In₂SbBi (P-4m2), Al at the In position (AlIn), substitution level 1/16 | LDA | calculated gap between filled and empty levels 0.000 eV
ordered GeS₀.₂₅Se₀.₇₅ (Pm), Ga at the Ge position (GaGe) (site 3 of 4), x_Ga = 25% | r²SCAN | calculated gap between filled and empty levels 0.000 eV
Sn₂TiO₄ (P4₂/mbc), Cu at the Sn position (CuSn), substitution level 1/8 | DD-r2SCANH | calculated gap between filled and empty levels 0.000 eV
In3Ga2AlAs6 (Pmm2), neutral As vacancy (site 2 of 4), 24-atom cell | LDA | calculated gap between filled and empty levels 0.000 eV
Sn₇Si₅ (Pm), neutral Si-site vacancy (VSi) (site 4 of 5), 24-atom supercell | HSE06 | calculated gap between filled and empty levels 0.000 eV
Ga₅As₃Se₃ (Pmm2), Ge at the As position (GeAs) (site 1 of 2), substitution level 1/12 | DD-RSH-CAM | calculated gap between filled and empty levels 0.000 eV
Li₃CeSb₂ (P-3m1), Cd at the Li position (CdLi) (7-fold site), substitution level 1/27 | r2SCAN+SOC (remark: doubtful: the moment doesn't fit the electron count, so bands are partly filled on this k-mesh) | calculated gap between filled and empty levels 0.000 eV
GeSi13 (P1), neutral Si vacancy (site 3 of 7), 42-atom cell | r²SCAN | calculated gap between filled and empty levels 0.000 eV
ScAsSe (I4/mmm), neutral Sc-site vacancy (VSc), 30-atom supercell | HSE06 | calculated gap between filled and empty levels 0.000 eV
BaSi2 (P4332), As substituting for Si, 1 in 16 | HSEsol | calculated gap between filled and empty levels 0.000 eV
In4AlPAs4 (Cm), neutral Ar interstitial, 30-atom cell | PBEsol | calculated gap between filled and empty levels 0.183 eV
PbCdSn2Te4 (P-1), Bi substituting for Sn, 1 in 8 | r2SCAN-L | calculated gap between filled and empty levels 0.000 eV
RbLiCrO₄ (P6₃), F at the O position (FO) (5-fold site), substitution level 1/24 | r2SCAN+rVV10 (remark: doubtful: the cell's symmetry or starting geometry may have kept it from a lower structure) | calculated gap between filled and empty levels 0.000 eV
C₃N (Cmmm), S at the N position (SN), x_S = 12.5% | r2SCAN+D3(BJ) | calculated gap between filled and empty levels 0.000 eV
Ca₃ZnO₄ (Pmn2₁), N at the O position (NO) (site 3 of 3), substitution level 1/16 | HISS | calculated gap between filled and empty levels 3.351 eV | net spin moment of the cell 1 μB | largest spin moment on one atom 0.717 μB
ordered In₀.₇₅Ga₀.₂₅As (Amm2) | PBEsol | calculated gap between filled and empty levels 0.000 eV
AgAsS (Pnma) | r²SCAN | calculated gap between filled and empty levels 0.092 eV
In₂GaAl₃P₆ (P3m1), Pb at the In position (PbIn) (site 1 of 2), substitution level 1/6 | HSE06 | calculated gap between filled and empty levels 0.153 eV | largest spin moment on one atom 0.119 μB
ordered HgSe₀.₅Te₀.₅ (R3m), Cd at the Hg position (CdHg) (next to 4 Te), substitution level 1/16 | HSE06 | calculated gap between filled and empty levels 0.000 eV
InGa₅PSb₅ (P3m1) | HISS (remark: doubtful: the cell isn't fully relaxed) | calculated gap between filled and empty levels 0.149 eV
In₅AlP₃Sb₃ (Cm), neutral P-site vacancy (VP) (site 2 of 3), 36-atom supercell | PBEsol | calculated gap between filled and empty levels 0.000 eV
Sr3Bi2 (R-3) | PBEsol | calculated gap between filled and empty levels 0.027 eV
monoclinic ZrO2 (P21/c), Ru substituting for Zr, 25% Ru | rev-vdW-DF2 | calculated gap between filled and empty levels 0.000 eV
Si₃Ge₂Sn (P1), neutral Ge-site vacancy (VGe) (next to 2 Ge and 2 Si), 48-atom supercell | WC | calculated gap between filled and empty levels 0.000 eV
TaTe₄ (C2/c) | HSE06 | calculated gap between filled and empty levels 0.000 eV
Cu₆SnWSe₈ (I-4m2), Hg at the Cu position (HgCu), substitution level 1/12 | r²SCAN | calculated gap between filled and empty levels 0.000 eV
RuAl₂ (I4/mmm), Ag at the Al position (AgAl), substitution level 1/18 | r²SCAN | calculated gap between filled and empty levels 0.000 eV
Sb₂Se (P-3m1), Pb at the Sb position (PbSb) (site 3 of 3), substitution level 1/24 | HSE06+D3(BJ) | calculated gap between filled and empty levels 0.000 eV
BiIn₂SbTe₆ (Cm), neutral Cu interstitial defect (Cuᵢ), 30-atom supercell | HSE06+D3(BJ) | calculated gap between filled and empty levels 0.000 eV
K₂ScInO₄ (P2/m), P at the O position (PO) (next to 2 In and 1 Sc), substitution level 1/16 | r2SCAN0 | calculated gap between filled and empty levels 2.567 eV | net spin moment of the cell 1 μB | largest spin moment on one atom 0.359 μB
Ga7AlSe7S (P3m1), Ge substituting for Ga (site 4 of 7), 1 in 21 | rVV10 | calculated gap between filled and empty levels 0.000 eV
Rb₃FeO₃ (C2/m), Sn at the Fe position (SnFe), substitution level 1/6 | DD-r2SCANH | calculated gap between filled and empty levels 2.433 eV | net spin moment of the cell 4 μB | largest spin moment on one atom 3.965 μB